Simulation summary

Within HSE06, orthorhombic SrSnO3 in Pnma is found to have a net spin moment of 0.00 μB/atom.
GaMo₄O₆ in P4/mbm was studied in r2SCAN, where its net spin moment equals 0.00 μB/atom.
PtIn₂Se₄ in I4/m was studied in r2SCAN+rVV10, where its net spin moment equals 0.00 μB/atom.
Within r2SCAN, BeAl₂SiN₄ in Pc is found to have a net spin moment of 0.00 μB/atom.
Cs₂TlCuTiTe₄ in P2₁2₁2₁ was studied in r2SCAN, where its net spin moment equals 0.00 μB/atom.
Cs₂MgCd₂Te₄ in Pnma was studied in r2SCAN+rVV10, where its net spin moment equals 0.00 μB/atom.
RuPt₅ in P4/mmm was studied in r2SCAN, where its net spin moment equals 0.00 μB/atom.
Ge₃AsP in C2/m was studied in HSE06, where its net spin moment equals 0.00 μB/atom.
Within r2SCAN+rVV10, AlTiN₂ in P4/mmm is found to have a net spin moment of 0.00 μB/atom.
Within PBEsol, NaPt3O6 in Cmmm is found to have a net spin moment of 0.00 μB/atom.
silicon(IV) oxide in P6₁22 was studied in r2SCAN, where its net spin moment equals 0.00 μB/atom.
Within HSE06, SbSiTe₃ in R3̄ is found to have a net spin moment of 0.00 μB/atom.